Simulation summary

Q: What does r2SCAN on r2SCAN+rVV10 geometries give for a surface Ir atom (bonded to 9 Ir, and to Cl of the adsorbate; level with the adsorbate-free surface's top heavy atom; one of 3 alike) beside the adsorbed product of the step HfCl4 → HfCl3* + Cl* on bare Ir(111) (coverage 0.98 per nm²) (remark: the product may have lower forms)?
A: The Bader charge of Ir (ground state) is 0.04 e, the Bader charge of Ir (with the core hole, counting its charge) is -0.11 e and the range of the initial-state Ir 4f7/2 shifts over the like atoms (highest less lowest) is 0.06 eV.